Q: What does r2SCAN+rVV10 give for Mo2Sb2Te [P-4c2, #116]?
A: The density ρ is 9.00 g/cm3, the E_compound − E_competing phases is 294 meV/atom, the cohesive energy Ec is 3.87 eV/atom and the DOS at the Fermi level is 0.03 per eV per atom.

Q: What does r²SCAN give for calcium zirconium selenide [R-3, #148]?
A: The volume is 27.4 Å³ per atom.

Task: estimate the r²SCAN result for ZrTi2Ni3As [Cmmm, #65].
Answer: density ρ 7.12 g/cm3, E_compound − E_competing phases 202 meV/atom, cohesive energy Ec 5.09 eV/atom and DOS at the Fermi level 0.78 per eV per atom

Task: estimate the r2SCAN+rVV10 result for Al2HfSe5 [P2_1/m, #11].
Answer: volume 24.0 Å³ per atom

Task: estimate the r²SCAN result for CaBe5P4 [P2_1/c, #14].
Answer: formation enthalpy -0.58 eV/atom

Q: What does r2SCAN+U+rVV10 give for AgSbO2F2 [C2/c, #15]?
A: The computed energy gap is 0.94 eV.

Q: What does r2SCAN+U give for Ni2NbO5 [P2, #3] (remark: the magnetic order is undecided)?
A: The magnetization M is 0.00 μB per atom.

Task: estimate the r2SCAN+rVV10 result for Hf2O3Se [P-1, #2].
Answer: magnetization M 0.00 μB per atom

Q: What does r²SCAN give for Ni2CoS6 [P2_1/c, #14]?
A: The B0 is 98 GPa.

Task: estimate the r2SCAN+U result for SrMn3O4 [P6_3mc, #186].
Answer: stabilization energy of the most stable spin configuration found, collinear or not, relative to the trial's own configuration 9.5 meV per magnetic atom, energy gain of noncollinear order at fixed geometry 9.7 meV per magnetic atom, angle between the nearest non-collinear spins 120 °, noncollinear stabilization energy relative to the most stable collinear configuration 9.5 meV per magnetic atom, stabilisation energy of non-coplanar magnetic order with respect to the lowest-energy planar or collinear order 0.0 meV per magnetic atom and energy of the FM state above the lowest magnetic order (collinear or noncollinear) 98 meV per magnetic atom

Task: estimate the GGA-PBEsol result for In2HfTi2Mo4S14 [P312, #149].
Answer: rigidity modulus 18 GPa and Young's modulus of elasticity 45 GPa

Task: estimate the r²SCAN result for TbFe2Ge2 [I4/mmm, #139].
Answer: formation enthalpy -0.48 eV/atom

Task: estimate the r²SCAN result for NbO-type rhenium mononitride.
Answer: formation enthalpy -0.05 eV/atom

Task: estimate the r²SCAN result for the (100) surface of LiAlH4 [P21212].
Answer: surface energy per unit area 0.47 J/m^2

Task: estimate the r²SCAN result for the (110) surface of BaCdOS [I-4m2].
Answer: surface energy per unit area 0.60 J/m^2

Q: What does r2SCAN+rVV10 give for Pb3TiO5 [P2_1, #4]?
A: The formation enthalpy is -1.96 eV/atom.

Task: estimate the r²SCAN result for Mn3SiC [Cmcm, #63].
Answer: B0 187 GPa

Q: What does r2SCAN+rVV10 give for Co2GeTe5 [C2/m, #12] (remark: the magnetic order is undecided)?
A: The maximum magnetic moment on an individual atom is 0.47 Bohr magnetons, the μ0M is 0.02 T, the absolute DOS spin polarization at EF is 4 % and the energy advantage of parallel spin alignment over the best alternative arrangement is 2 meV per magnetic atom.

Task: estimate the r2SCAN+rVV10 result for LaW2As5 [P-1].
Answer: formation enthalpy -0.45 eV/atom

Q: What does r²SCAN give for Ga2TaO5 [P1, #1]?
A: The density ρ is 7.07 g/cm3, the E_compound − E_competing phases is 24 meV/atom and the cohesive energy Ec is 5.91 eV/atom.

Task: estimate the r2SCANh result for Mg2WH8 [I-42m, #121].
Answer: computed energy gap 3.18 eV

Q: What does r2SCAN+U give for Fe3GaO6 [Pna2_1, #33]?
A: The magnetization M is 0.00 μB per atom.

Q: What does r2SCAN+U give for Ti2RuO5 [Pmn21]?
A: The maximum magnetic moment on an individual atom is 1.17 Bohr magnetons, the μ0M is 0.01 T, the absolute DOS spin polarization at EF is 25 % and the energy advantage of parallel spin alignment over the best alternative arrangement is -16 meV per magnetic atom.

Q: What does r²SCAN give for Ca2PtGeP4 [P1]?
A: The density ρ is 4.63 g/cm3, the E_compound − E_competing phases is 201 meV/atom, the cohesive energy Ec is 4.16 eV/atom and the DOS at the Fermi level is 0.25 per eV per atom.

Task: estimate the r²SCAN result for AuRhO2 [R-3m, #166].
Answer: formation enthalpy -0.66 eV/atom

Task: estimate the r²SCAN result for Cr3VS8 [P63/mmc].
Answer: volume 18.0 Å³ per atom

Q: What does r²SCAN give for Ni3Pd5Te [Amm2, #38]?
A: The volume is 15.2 Å³ per atom.

Task: estimate the r²SCAN result for Fe3Co4 [R3, #146].
Answer: magnetization M 2.19 μB per atom

Q: What does r2SCAN+rVV10 give for Au2IrWSe6 [P3]?
A: The volume is 22.9 Å³ per atom.

Task: estimate the r²SCAN result for CaPtOF2 [Pmmm, #47] (remark: the magnetic order is undecided).
Answer: maximum magnetic moment on an individual atom 0.11 Bohr magnetons, μ0M 0.01 T, absolute DOS spin polarization at EF 30 % and energy advantage of parallel spin alignment over the best alternative arrangement 4 meV per magnetic atom

Task: estimate the r²SCAN result for AgTiVO5 [Pmn2_1, #31].
Answer: volume 12.6 Å³ per atom

Task: estimate the r2SCAN+U result for the (0001) surface of Mn3PdF8 [R-3, #148].
Answer: ionization potential (IP) 6.76 eV